DFT results

1. Ag3Cu3P2S8 in #1, Cr_Ag center: r2SCAN, against HSE06's band edges donor ionization energy ΔE_D from the conduction band edge 1.42 eV, acceptor charge transition level referenced to the VBM 2.20 eV, distance of the deepest charge transition level from the closer band edge 0.92 eV
2. ScNb2O6(010) in #14: r2SCAN vacuum work function 4.41 eV
3. InAsTe3 in Cmc21: rev-vdW-DF2 volume 30.2 Å³/atom
4. Ca2AlO3Cl in #129: HSE06 calculated E_g^dir 6.59 eV
5. Cu8V7MoO32 in #1: r2SCAN+U+rVV10 elastic shear modulus 44 GPa, modulus of elasticity 113 GPa
6. ScPt7 in #225: r2SCAN density ρ 18.83 g/cm3, formation energy with respect to competing phases 26 meV per atom, cohesive energy 6.03 eV/atom, DOS at E_F 1.06 per eV per atom
7. UAs2 in #129: r2SCAN+rVV10 magnetic moment per atom 0.00 μB per atom
8. CaGe4O9(10-10) in #150: r2SCAN (remark: perhaps lowered by a distortion) surface energy γ 1.00 J m-2
9. HfV2Al4 in #139: r2SCAN, from the Fermi surface average plasma frequency 1.95 eV
10. VNiSi(210) in #62: RPBE H adsorption energy (RPBE) -0.65 eV, RPBE adsorption energy of OH -0.60 eV, ΔE_H* − ΔE_OH* from RPBE -0.04 eV
11. L21 Co2NbGa(110): r2SCAN (remark: on (110), with the saddle 0.30 eV below the gas) r2SCAN E_act for surface dissociation of N2 (gas-phase initial state) 0.00 eV
12. NbSe4 in P4/mcc: r2SCAN+rVV10 elastic shear modulus 42 GPa, modulus of elasticity 101 GPa